First-principles data

Task: estimate the r²SCAN result for Ca₄Au₅Ge₃ (Cm).
Answer: volume 21.4 Å^3/atom